DFT results

When CoH₂⁻ formation by electron attachment to gas-phase CoH₂F with loss of a neutral fluorine atom is calculated with PBE0-D3(BJ)//ωB97X-D3(BJ) (remark: not checked against measurements; a ground state's spin is unsure; a species has a lower, rearranged form), the thermochemical threshold at 0 K is 1.63 eV. We ran PBE0-D3(BJ)//ωB97X-D3(BJ) on the gas-phase ion-pair formation e⁻ + SnCl3(OPh) → SnCl3⁻ + OPh⁺ + e⁻ (remark: not checked against measurements) and found that its thermochemical threshold at 0 K is 6.89 eV. We ran r2SCAN-D4//ωB97X-D3(BJ) on the gas-phase dissociative ionization e⁻ + NHSiMe3 → SiMe3⁺ + NH + 2 e⁻ (parent molecule: trimethylsilylaminyl radical) (remark: not checked against measurements) and found that its thermochemical threshold at 0 K is 10.13 eV. We ran ωB97M-V//ωB97X-D3(BJ) on the gas-phase ion-pair formation e⁻ + CoCl(tmeda) → CoCl⁻ + tmeda⁺ + e⁻ (tmeda: tetramethylethylenediamine) (remark: not checked against measurements) and found that its thermochemical threshold at 0 K is 7.97 eV. When the gas-phase dissociative electron attachment e⁻ + BH(OMe) → BH + OCH3⁻ is calculated with ωB97M-V//ωB97X-D3(BJ) (remark: not checked against measurements), the thermochemical threshold at 0 K is 3.53 eV. When the gas-phase dissociative ionization e⁻ + HfCp(NMe2) → Hf(NMe2) + Cp⁺ + 2 e⁻ is calculated with ωB97M-V//ωB97X-D3(BJ) (remark: not checked against measurements; spin-contaminated), the thermochemical threshold at 0 K is 12.50 eV. We ran PBE0-D3(BJ)//ωB97X-D3(BJ) on the gas-phase dissociative ionization e⁻ + Co(CO)(NO)(NCMe) → Co(CO)(NCMe)⁺ + NO + 2 e⁻ (NCMe: acetonitrile) (remark: not checked against measurements) and found that its thermochemical threshold at 0 K is 7.32 eV. We ran r2SCAN-D4//ωB97X-D3(BJ) on the gas-phase ion-pair formation e⁻ + Ru(MeCp) → Ru⁺ + MeCp⁻ + e⁻ (remark: not checked against measurements; an atom's spin-orbit lowering may be too small) and found that its thermochemical threshold at 0 K is 9.08 eV. We ran r2SCAN-D4//ωB97X-D3(BJ) on the gas-phase DEA pathway from NFCl₂ to Cl plus a NFCl⁻ ion consisting of weakly bound subunits (remark: not checked against measurements; a ground state's spin is unsure) and found that its thermochemical threshold at 0 K is -0.26 eV. When the gas-phase reaction e + Rh(NH₂)₃ → NH₂⁺ + Rh(NH₂)₂ + 2e is calculated with CCSD(T)//ωB97X-D3(BJ) (remark: not checked against measurements), the thermochemical threshold at 0 K is 14.11 eV. When the reaction RuOF₂(g) + e⁻ → RuF₂⁺(g) + O(g) + 2e⁻ is calculated with B2GP-PLYP-D3(BJ)//ωB97X-D3(BJ) (remark: not checked against measurements), the thermochemical threshold at 0 K is 14.84 eV. When the gas-phase dissociative electron attachment e⁻ + SnH2(NMe2) → SnH2 + NMe2⁻ is calculated with B2GP-PLYP-D3(BJ)//ωB97X-D3(BJ) (remark: not checked against measurements), the thermochemical threshold at 0 K is 1.17 eV. When the gas-phase dissociative electron attachment e⁻ + ZrCl3(Me-amd) → ZrCl3 + Me-amd⁻ (Me-amd: N,N'-dimethylacetamidinato) is calculated with PBE0-D3(BJ)//ωB97X-D3(BJ) (remark: not checked against measurements), the thermochemical threshold at 0 K is 3.06 eV. We ran ωB97M-V//ωB97X-D3(BJ) on dissociative ionization of gaseous H₂O into OH + H⁺ + 2 e⁻ by electron impact (remark: not checked against measurements) and found that its thermochemical threshold at 0 K is 18.44 eV. When the gas-phase dissociative electron attachment e⁻ + SiMe2(SMe) → SiMe2 + SMe⁻ is calculated with CCSD(T)//ωB97X-D3(BJ) (remark: not checked against measurements), the thermochemical threshold at 0 K is 0.86 eV. We ran ωB97M-V//ωB97X-D3(BJ) on the reaction GeCl₂(g) + e⁻ → GeCl(g) + Cl⁻(g) (remark: not checked against measurements) and found that its thermochemical threshold at 0 K is 0.48 eV. When the gas-phase dissociative electron attachment e⁻ + FeS2 → FeS⁻ + S is calculated with CCSD(T)//ωB97X-D3(BJ) (remark: not checked against measurements; a ground state's spin is unsure), the thermochemical threshold at 0 K is 0.92 eV. We ran ωB97M-V//ωB97X-D3(BJ) on the gas-phase dissociative electron attachment e⁻ + BrF4 → BrF3 + F⁻ (remark: not checked against measurements) and found that its thermochemical threshold at 0 K is -2.27 eV. When the gas-phase ion-pair formation e⁻ + tBuNH2 → (CH3)2CNH2⁺ + CH3⁻ + e⁻ (parent molecule: tert-butylamine) is calculated with CCSD(T)//ωB97X-D3(BJ) (remark: not checked against measurements), the thermochemical threshold at 0 K is 8.72 eV. We ran CCSD(T)//ωB97X-D3(BJ) on the gas-phase reaction e + La(SH) → La⁺ + SH + 2e (remark: not checked against measurements; an atom's spin-orbit lowering may be too small) and found that its thermochemical threshold at 0 K is 9.41 eV. We ran r2SCAN-D4//ωB97X-D3(BJ) on the gas-phase dissociative ionization e⁻ + BMeI2 → BI2⁺ + CH3 + 2 e⁻ (remark: not checked against measurements) and found that its thermochemical threshold at 0 K is 10.92 eV. We ran PBE0-D3(BJ)//ωB97X-D3(BJ) on the gas-phase ion-pair dissociation e⁻ + YOBr → YO⁺ + Br⁻ + e⁻ (remark: not checked against measurements) and found that its thermochemical threshold at 0 K is 6.94 eV. We ran ωB97M-V//ωB97X-D3(BJ) on the gas-phase dissociative electron attachment e⁻ + GaMe(CF3) → Ga(CF3) + CH3⁻ (remark: not checked against measurements) and found that its thermochemical threshold at 0 K is 1.22 eV. We ran CCSD(T)//ωB97X-D3(BJ) on the gas-phase dissociative ionization e⁻ + IrMeF3 → IrMeF2⁺ + F + 2 e⁻ (remark: not checked against measurements; a ground state's spin is unsure) and found that its thermochemical threshold at 0 K is 12.52 eV. We ran ωB97M-V//ωB97X-D3(BJ) on the reaction SnCl₂(C₂H₄)(g) + e⁻ → SnCl₂⁺(g) + C₂H₄(g) + 2e⁻ (remark: not checked against measurements) and found that its thermochemical threshold at 0 K is 10.28 eV. We ran ωB97M-V//ωB97X-D3(BJ) on the gas-phase dissociative ionization e⁻ + SeH(OMe) → Se(OMe) + H⁺ + 2 e⁻ (remark: not checked against measurements) and found that its thermochemical threshold at 0 K is 16.37 eV. We ran B2GP-PLYP-D3(BJ)//ωB97X-D3(BJ) on the gas-phase ion-pair formation e⁻ + nPrOH → C2H5⁻ + CH2OH⁺ + e⁻ (parent molecule: 1-propanol) (remark: not checked against measurements) and found that its thermochemical threshold at 0 K is 11.38 eV. When the gas-phase ion-pair formation e⁻ + ZrCpMe → ZrMe⁺ + Cp⁻ + e⁻ is calculated with B2GP-PLYP-D3(BJ)//ωB97X-D3(BJ) (remark: not checked against measurements), the thermochemical threshold at 0 K is 9.00 eV. We ran CCSD(T)//ωB97X-D3(BJ) on the gas-phase dissociative ionization e⁻ + InMeCl → InMe + Cl⁺ + 2 e⁻ (remark: not checked against measurements) and found that its thermochemical threshold at 0 K is 15.58 eV. When the gas-phase ion-pair formation e⁻ + SnClI3 → SnClI2⁺ + I⁻ + e⁻ is calculated with CCSD(T)//ωB97X-D3(BJ) (remark: not checked against measurements), the thermochemical threshold at 0 K is 7.27 eV. When the reaction BH(NH₃)(g) + e⁻ → B(NH₃)(g) + H⁻(g) is calculated with r2SCAN-D4//ωB97X-D3(BJ) (remark: not checked against measurements; a ground state's spin is unsure), the thermochemical threshold at 0 K is 3.02 eV. We ran B2GP-PLYP-D3(BJ)//ωB97X-D3(BJ) on dissociative ionization of gaseous ReO₃(OH) into ReO₂(OH) + O⁺ + 2 e⁻ by electron impact (remark: not checked against measurements) and found that its thermochemical threshold at 0 K is 19.73 eV.